the Ti3NbCN3 (11-20) surface [#160] (t_film = 6.0 Å) was studied in DFT-r2SCAN, where its DOS within ~0.2 eV of EF equals 0.460 states/eV per atom.

A (001) film of CrO2 (about 7 Å thick, with S for the outermost O) was studied in r²SCAN+rVV10, where its DOS within ~0.2 eV of EF equals 0.285 states/eV per atom, its spin polarization around the Fermi energy equals 99.80 % and its largest on-site spin moment equals 2.778 Bohr magnetons.

An isolated sheet of CuSnO2 [#99] (2 ML) was studied in LDA+U (remark: doubtful), where its DOS within ~0.2 eV of EF equals 0.295 states/eV per atom.

Within DFT-PBE, a film, in (010) orientation, of PtNiGe2 (film thickness ~11 Å, plane indexed on the ordered lattice) is found to have a DOS within ~0.2 eV of EF of 0.376 states/eV per atom.

the SrSnP (1 0 0) surface [#129] (t_film = 8.6 Å) was studied in revPBE, where its DOS within ~0.2 eV of EF equals 0.323 states/eV per atom.

the MoAl2 (0 1 0) surface [#65] (t_film = 12.1 Å) was studied in DFT (LDA), where its DOS within ~0.2 eV of EF equals 0.956 states/eV per atom.

A film, in (010) orientation, of IrNiSi2 (roughly 12 angstroms thick, using the ordered phase's crystallographic axes, outermost iridium atoms replaced by palladium) was studied in DFT-PBE, where its DOS within ~0.2 eV of EF equals 0.408 states/eV per atom.

Within DFT-PBE, HfTaC2 [#166] is found to have a DOS within ~0.2 eV of EF of 0.273 states/eV per atom and an avg. Fermi velocity vF of 7.595 10⁵ m/s.

the MnP-type nickel monosilicide (0 0 1) surface (t_film = 5.5 Å) was studied in DFT-PBEsol, where its DOS within ~0.2 eV of EF equals 0.588 states/eV per atom.

Within DFT-PBE, the B20 manganese silicide (0 0 1) surface [#198] (t_film = 6.8 Å) is found to have a DOS within ~0.2 eV of EF of 0.604 states/eV per atom, a spin polarization around the Fermi energy of -30.22 % and a largest on-site spin moment of 2.685 Bohr magnetons.

Within DFT (LDA), a film, in (110) orientation, of HfZrZn (thickness ≈ 9 Å) is found to have a DOS within ~0.2 eV of EF of 1.051 states/eV per atom.

Al4N3P [#156] was studied in DFT-PBEsol, where its DOS within ~0.2 eV of EF equals 0.062 states/eV per atom, its G_Hill equals 72.31 GPa, its polycrystalline Young's modulus (Hill) equals 187.0 GPa, its elastic modulus C11 equals 250.1 GPa, its elastic modulus C12 equals 96.84 GPa and its elastic modulus C13 equals 97.01 GPa.

The (100) surface of Co2NiSi6 [I4/mmm] (3.8 Å film) was studied in DFT-PBE, where its DOS within ~0.2 eV of EF equals 0.486 states/eV per atom.

Within vdW-DF-cx, a film, in (100) orientation, of gallium(III) antimonide (thickness ≈ 11 Å) is found to have a DOS within ~0.2 eV of EF of 0.359 states/eV per atom.

the bcc wolfram (1 1 0) surface (t_film = 4.5 Å) was studied in DFT-r2SCAN, where its DOS within ~0.2 eV of EF equals 0.887 states/eV per atom.

Within DFT-PBEsol, the TiMoCo (0 1 0) surface [#46] (t_film = 8.8 Å) is found to have a DOS within ~0.2 eV of EF of 1.214 states/eV per atom.

the Na2Au (1 0 0) surface [#140] (t_film = 7.4 Å) was studied in DFT-PBE (remark: doubtful), where its DOS within ~0.2 eV of EF equals 0.362 states/eV per atom.

The (110) surface of Ti2MoAl [Fm-3m] (11.1 Å film) was studied in DFT-PBE, where its DOS within ~0.2 eV of EF equals 0.969 states/eV per atom.

Within PBE+D3(BJ), an isolated sheet of Ti3SnSe8 [#164] (2 ML) (remark: doubtful) is found to have a DOS within ~0.2 eV of EF of 0.209 states/eV per atom.

A film, in (010) orientation, of cobalt ditelluride (thickness ≈ 9 Å) was studied in DFT-PBEsol, where its DOS within ~0.2 eV of EF equals 0.660 states/eV per atom.

A (110) film of MgCd (about 8 Å thick, with Sc for the outermost Cd) was studied in DFT-PBE, where its DOS within ~0.2 eV of EF equals 0.756 states/eV per atom.

Within vdW-DF-cx, LaAu3 [P63/mmc] is found to have a DOS within ~0.2 eV of EF of 0.428 states/eV per atom.

the beta-molybdenum monoboride (0 0 1) surface [#63] (t_film = 6.1 Å) was studied in WC, where its DOS within ~0.2 eV of EF equals 0.679 states/eV per atom.

AlBNSb [P3m1] was studied in DFT-r2SCAN, where its DOS within ~0.2 eV of EF equals 0.075 states/eV per atom.

Within DFT-PBEsol, the WC-type molybdenum monophosphide (11-20) surface (t_film = 6.4 Å) is found to have a DOS within ~0.2 eV of EF of 0.763 states/eV per atom.

Within rev-vdW-DF2, TiTaSi2 [#166] is found to have a DOS within ~0.2 eV of EF of 0.618 states/eV per atom and an avg. Fermi velocity vF of 4.017 10⁵ m/s.

Within DFT-PBE, the FeB-type zirconium monogermanide (1 0 0) surface (t_film = 3.5 Å) is found to have a DOS within ~0.2 eV of EF of 0.838 states/eV per atom.

the MoAl12 (0 0 1) surface [#204] (t_film = 3.8 Å) was studied in DFT-PBE, where its DOS within ~0.2 eV of EF equals 0.599 states/eV per atom.

Within DFT-r2SCAN, a sheet of Nb2S3Te [Pmn21] (4 layers) is found to have a DOS within ~0.2 eV of EF of 0.687 states/eV per atom.

the HfTiCSi (0 1 0) surface [#26] (t_film = 9.6 Å) was studied in DFT-PBE, where its DOS within ~0.2 eV of EF equals 0.493 states/eV per atom.

the Pt3S2Se4 (0 1 0) surface [#8] (t_film = 7.4 Å) was studied in DFT (LDA), where its DOS within ~0.2 eV of EF equals 0.518 states/eV per atom.

the FeNi2 (1 1 0) surface [#47] (t_film = 8.1 Å) was studied in DFT (LDA), where its DOS within ~0.2 eV of EF equals 1.061 states/eV per atom, its spin polarization around the Fermi energy equals -72.33 % and its largest on-site spin moment equals 2.853 Bohr magnetons.